Simulation summary

HNMe2 adsorbed on bare monoclinic HfO2(001), undissociated, 0.95 molecules/nm²
functional: HSE06-D3//r²SCAN+rVV10
remark: the surface is metastable, as it has a lower form
adsorption energy (negative if bound): -1.70 eV

N_O in low-density a-InGaZnO$_{4}$ (5.53 g/cm³), O site, d(Zn–O) = 1.84, 1.87 Å and d(In–O) = 2.11 Å in the defect-free cell
functional: HSE06
remark: a learned potential made the glass; not checked against measurements, and a related check on crystals missed; the RPA puts such levels lower in energy; one site in one model; may include the glass's own relaxation
transition level below conduction band (+1/-1): 0.69 eV

gaseous InH(OiPr), name: hydrido(isopropoxo)indium
functional: ωB97X-D3(BJ)
zero-point energy: 2.798 eV

amorphous Al2O3 with 7.2 OH per nm², reaction O-H* + HfCp(OMe)3 → O-Hf(OMe)3* + CpH (HfCp(OMe)3 = (cyclopentadienyl)trimethoxohafnium), 1.11 nm² cell
functional: r²SCAN+rVV10
remark: one patch of a glass that a learned potential made; other bonds change too; the slab has a lower form
length of the new Hf-O bond in the product: 2.22 Å

*CH$_{2}$CN + *O → *CHCN + *OH on Ni(111)
functional: rev-vdW-DF2
remark: not checked against measurements
reaction energy (each species adsorbed separately): 0.35 eV

gas-phase dissociation Hf(NMe2)2⁻ → Hf(NMe2) + NMe2⁻
functional: ωB97M-V//ωB97X-D3(BJ)
remark: not checked against measurements; more diffuse functions might bind the anion more; the ion is at best metastable
dissociation energy at 0 K: 3.33 eV

CH$_{2}$N adsorbed on the Ru(10$\bar{1}$1) surface
functional: RPBE//rev-vdW-DF2
remark: the same calculation in rev-vdW-DF2 missed its lab check
formation energy (against CH4(g), NH3(g) and H2(g)): 1.21 eV

interstitial Bi in a-SiCN:H with 39 at.% H, q = +2, average of the lowest-energy sites of the cells
functional: r²SCAN
remark: this method missed its lab check; the glass is a bond-switching model
distance from Bi to its nearest atom: 2.17 Å

reaction Co(acac)* → Co* + acac* on Al/Co-terminated CoAl(110), acac: acetylacetonate
functional: RPBE//rev-vdW-DF2
remark: the program warned about an electronic state; may include the slab's own magnetism; DFT didn't follow the whole path
activation barrier from the adsorbed reactant: 0.73 eV

low quartz (silica), P-B pair (P$_{Si}$–B$_{Si}$), charge -1, spin 1/2, about C1 symmetry, nucleus: Si with 4 O at 1.60 to 1.63 Å, 3.13 Å from the atom with the most spin
functional: r²SCAN on HSE06 geometries
remark: this charge is never the stable one; the isotropic part lacks core polarization
isotropic ²⁹Si hyperfine coupling a: -11.5 MHz
axial ²⁹Si hyperfine coupling b (A∥ = a + 2b): -2.19 MHz

elementary step N$_{2}$H$_{4}$* → NH$_{2}$NH* + H* on O-covered Mo(110) with 10.7 preadsorbed O atoms per nm², 1.12 nm² of surface per periodic cell
functional: optB88-vdW//rev-vdW-DF2
remark: the same calculation in rev-vdW-DF2 missed its lab check on clean surfaces' barriers; the layer has a lower arrangement that the search missed; the barrier may be too high, as the path starts above the reactants' lowest state; any barrier to entering the layer is left out
energy of the transition state relative to the gas-phase reactant: -0.85 eV

first intermediate in the aqueous cleavage of the Sb-O bond of Sb(OH)2-OSb(OH)2 (a cluster model of the native oxide of a III-V compound of Sb) by HF with H3O⁺, 3 further explicit waters, etchant at 1 mol/L, its parts already together, associative path; at this point: adduct
functional: B3LYP-D4/C-PCM
Sb-O distance (bond to the leaving group): 2.021 Å
Sb-F distance (new bond): 2.131 Å
angle between the new bond and the bond to the leaving group: 87 degrees